* LaPaNi2Si2 (P-3m1), (01-12) surface plane, no spin: DFT-r2SCAN E_surf 1.35 J/m^2
* Ca5Ag2Sn4 (Pbam), (100) surface plane: DFT-r2SCAN E_surf 0.71 J/m^2
* Ba2CaCu2Si2 (R-3m), (0001) surface plane: r2SCAN+rVV10 E_surf 0.31 J/m^2
* HfO2 (Pbca), (111) surface: DFT-r2SCAN E_surf 1.37 J/m^2
* ScGa3O6 (P-1), (100) surface plane: DFT-r2SCAN E_surf 0.63 J/m^2
* HgIn14Ge6S28 (P-1), (011) surface: DFT-r2SCAN E_surf 0.20 J/m^2
* potassium trichlorostannate (Pna21), (012) surface plane: r2SCAN+rVV10 E_surf 0.21 J/m^2
* Sr3SnO5 (Imma), (010) surface plane: DFT-r2SCAN E_surf 0.75 J/m^2
* NaTa2N3 (P63/mmc), (10-14) surface plane: DFT-r2SCAN E_surf 1.17 J/m^2
* ZrRuTe (Pnma), (101) surface: DFT-r2SCAN E_surf 1.06 J/m^2
* ScSe2 (P-3m1), (10-12) surface plane: r2SCAN+D4 E_surf 0.19 J/m^2
* AgCuAl2S4 (I-4), (102) surface: r2SCAN+rVV10 E_surf 0.79 J/m^2
* SrW6O12 (R-3), (3-1-24) surface plane: DFT-r2SCAN E_surf 1.05 J/m^2
* cesium tin chloride (Pnma), (121) surface plane: r2SCAN+rVV10 E_surf 0.17 J/m^2
* Ge2Nb9S6 (P-62m), (22-41) surface plane: DFT-PBEsol E_surf 1.27 J/m^2
* Tl6SiCS7 (R3), (0001) surface plane: r2SCAN+rVV10 (remark: may be polar) E_surf 0.29 J/m^2
* Sc4Si3Te (Cmcm), (010) surface plane: r2SCAN+rVV10 E_surf 0.25 J/m^2
* Mg2PdF6 (P42/mnm), (100) surface plane: DFT-r2SCAN E_surf 0.82 J/m^2
* Y3CTe (Pm-3m), (310) surface plane: r2SCAN+rVV10 E_surf 0.92 J/m^2
* SnGeSe2 (R3m), (21-34) surface plane: r2SCAN+rVV10 E_surf 0.38 J/m^2
* copper(II) nitrate (Pbca), (010) surface plane: r2SCAN+U+rVV10 E_surf 0.25 J/m^2
* pyrochlore cadmium pyrotantalate, (100) surface plane: DFT-r2SCAN E_surf 1.95 J/m^2
* Bi3B4Br5 (P1), (111) surface plane: r2SCAN+rVV10 E_surf 0.23 J/m^2
* CoSc3O6 (R-3), (21-31) surface, no spin: DFT-r2SCAN E_surf 1.58 J/m^2
* Pd2AuPb (P4/mmm), (100) surface plane: DFT-r2SCAN E_surf 0.87 J/m^2
* CaMgPCl (P63mc), (0001) surface plane: DFT-r2SCAN E_surf 0.48 J/m^2
* TbBeP (P63/mmc), (10-13) surface plane: DFT-r2SCAN E_surf 1.50 J/m^2
* Cs2PbTe2 (Ibam), (110) surface plane: DFT-r2SCAN (remark: perhaps lowered by a distortion) E_surf 0.17 J/m^2
* MgZnSe2 (Pmn21), (122) surface plane: r2SCAN+rVV10 E_surf 0.59 J/m^2
* NaPb12MoS14 (R-3), (3-1-24) surface: r2SCAN+rVV10 E_surf 0.42 J/m^2
* TiTa6MoP8 (Cmm2), (111) surface: DFT-PBEsol E_surf 2.48 J/m^2
* Ti2TaMnCo4 (P4/mmm), (113) surface plane: DFT-r2SCAN E_surf 2.61 J/m^2